Simulation summary

gaseous EtC≡CEt, name: 3-hexyne by binary-encounter-Bethe (BEB) theory on Hartree-Fock orbitals with an ωB97M-V threshold -> maximum total electron-impact ionization cross section 14.9 Å²
gaseous AsHPh, name: hydrido(phenyl)arsenic by binary-encounter-Bethe (BEB) theory on Hartree-Fock orbitals with an ωB97M-V threshold (remark: not checked against measurements) -> maximum total electron-impact ionization cross section 16.5 Å², electron energy at which the ionization cross section peaks 69 eV
gaseous PhNO2, name: nitrobenzene by binary-encounter-Bethe (BEB) theory on Hartree-Fock orbitals with an ωB97M-V threshold -> maximum total electron-impact ionization cross section 15.1 Å²
gaseous InMe(PH3), name: methyl(phosphine)indium by binary-encounter-Bethe (BEB) theory on Hartree-Fock orbitals with an ωB97M-V threshold (remark: not checked against measurements) -> maximum total electron-impact ionization cross section 12.8 Å², electron energy at which the ionization cross section peaks 64 eV
gaseous HfHCl3, name: trichlorohydridohafnium by binary-encounter-Bethe (BEB) theory on Hartree-Fock orbitals with an ωB97M-V threshold (remark: not checked against measurements; Hartree-Fock's electronic state may differ from DFT's) -> maximum total electron-impact ionization cross section 12.9 Å², electron energy at which the ionization cross section peaks 72 eV
gaseous SeH(OiPr), name: hydrido(isopropoxo)selenium by binary-encounter-Bethe (BEB) theory on Hartree-Fock orbitals with an ωB97M-V threshold (remark: not checked against measurements) -> maximum total electron-impact ionization cross section 13.5 Å², electron energy at which the ionization cross section peaks 74 eV
gaseous VOCl3, name: trichlorooxovanadium by binary-encounter-Bethe (BEB) theory on Hartree-Fock orbitals with an ωB97M-V threshold (remark: not checked against measurements; Hartree-Fock's electronic state may differ from DFT's) -> maximum total electron-impact ionization cross section 12.4 Å², electron energy at which the ionization cross section peaks 80 eV
gaseous Ru(iPrCp)2, name: bis(isopropylcyclopentadienyl)ruthenium by binary-encounter-Bethe (BEB) theory on Hartree-Fock orbitals with an ωB97M-V threshold (remark: not checked against measurements; Hartree-Fock's electronic state may differ from DFT's) -> maximum total electron-impact ionization cross section 43.5 Å², electron energy at which the ionization cross section peaks 74 eV
gaseous Ta(NEt2)2, name: bis(diethylamido)tantalum by binary-encounter-Bethe (BEB) theory on Hartree-Fock orbitals with an ωB97M-V threshold (remark: not checked against measurements; Hartree-Fock's electronic state may differ from DFT's) -> maximum total electron-impact ionization cross section 31.5 Å², electron energy at which the ionization cross section peaks 72 eV
gaseous YI, name: yttrium monoiodide by binary-encounter-Bethe (BEB) theory on Hartree-Fock orbitals with an ωB97M-V threshold (remark: not checked against measurements; Hartree-Fock's electronic state may differ from DFT's) -> maximum total electron-impact ionization cross section 11.9 Å², electron energy at which the ionization cross section peaks 45 eV
gaseous YH3, name: yttrium trihydride by binary-encounter-Bethe (BEB) theory on Hartree-Fock orbitals with an ωB97M-V threshold (remark: not checked against measurements; Hartree-Fock's electronic state may differ from DFT's) -> maximum total electron-impact ionization cross section 6.95 Å², electron energy at which the ionization cross section peaks 53 eV
gaseous ZnEtCl, name: chloro(ethyl)zinc by binary-encounter-Bethe (BEB) theory on Hartree-Fock orbitals with an ωB97M-V threshold (remark: not checked against measurements) -> maximum total electron-impact ionization cross section 11.3 Å², electron energy at which the ionization cross section peaks 76 eV
gaseous ZrCpH, name: (cyclopentadienyl)hydridozirconium by binary-encounter-Bethe (BEB) theory on Hartree-Fock orbitals with an ωB97M-V threshold (remark: not checked against measurements; Hartree-Fock's electronic state may differ from DFT's) -> maximum total electron-impact ionization cross section 16.7 Å², electron energy at which the ionization cross section peaks 66 eV
gaseous SnCl2(SMe2), name: dichloro(dimethyl sulfide)tin by binary-encounter-Bethe (BEB) theory on Hartree-Fock orbitals with an ωB97M-V threshold (remark: not checked against measurements) -> maximum total electron-impact ionization cross section 19.4 Å², electron energy at which the ionization cross section peaks 66 eV
gaseous In(SiH3), name: (silyl)indium by binary-encounter-Bethe (BEB) theory on Hartree-Fock orbitals with an ωB97M-V threshold (remark: not checked against measurements) -> maximum total electron-impact ionization cross section 9.62 Å², electron energy at which the ionization cross section peaks 56 eV
gaseous Pt(PMe3), name: (trimethylphosphine)platinum by binary-encounter-Bethe (BEB) theory on Hartree-Fock orbitals with an ωB97M-V threshold (remark: not checked against measurements; its ionization threshold is unsure; Hartree-Fock's electronic state may differ from DFT's) -> maximum total electron-impact ionization cross section 20.6 Å², electron energy at which the ionization cross section peaks 69 eV
gaseous SnMeI, name: iodo(methyl)tin by binary-encounter-Bethe (BEB) theory on Hartree-Fock orbitals with an ωB97M-V threshold (remark: not checked against measurements) -> maximum total electron-impact ionization cross section 13.0 Å², electron energy at which the ionization cross section peaks 54 eV
gaseous MoFCl3, name: trichlorofluoromolybdenum by binary-encounter-Bethe (BEB) theory on Hartree-Fock orbitals with an ωB97M-V threshold (remark: not checked against measurements; Hartree-Fock's electronic state may differ from DFT's) -> maximum total electron-impact ionization cross section 13.5 Å², electron energy at which the ionization cross section peaks 79 eV
gaseous CF3OCH3, name: methyl trifluoromethyl ether by binary-encounter-Bethe (BEB) theory on Hartree-Fock orbitals with an ωB97M-V threshold -> maximum total electron-impact ionization cross section 7.94 Å²
gaseous WOF4(OMe2), name: (dimethyl ether)tetrafluorooxotungsten by binary-encounter-Bethe (BEB) theory on Hartree-Fock orbitals with an ωB97M-V threshold (remark: not checked against measurements; Hartree-Fock's electronic state may differ from DFT's) -> maximum total electron-impact ionization cross section 14.5 Å², electron energy at which the ionization cross section peaks 106 eV
gaseous MnO2F, name: fluorodioxomanganese by binary-encounter-Bethe (BEB) theory on Hartree-Fock orbitals with an ωB97M-V threshold (remark: not checked against measurements; its ionization threshold is unsure; Hartree-Fock's electronic state may differ from DFT's; a ground state's spin is unsure) -> maximum total electron-impact ionization cross section 5.81 Å², electron energy at which the ionization cross section peaks 120 eV
gaseous Mo(CO)5, name: pentacarbonylmolybdenum by binary-encounter-Bethe (BEB) theory on Hartree-Fock orbitals with an ωB97M-V threshold (remark: not checked against measurements; its ionization threshold is unsure; Hartree-Fock's electronic state may differ from DFT's) -> maximum total electron-impact ionization cross section 18.3 Å², electron energy at which the ionization cross section peaks 89 eV
gaseous BH2, name: boron dihydride by binary-encounter-Bethe (BEB) theory on Hartree-Fock orbitals with an ωB97M-V threshold (remark: not checked against measurements) -> maximum total electron-impact ionization cross section 3.08 Å², electron energy at which the ionization cross section peaks 62 eV
gaseous SiEtCl3, name: trichloro(ethyl)silane by binary-encounter-Bethe (BEB) theory on Hartree-Fock orbitals with an ωB97M-V threshold (remark: not checked against measurements) -> maximum total electron-impact ionization cross section 16.7 Å², electron energy at which the ionization cross section peaks 72 eV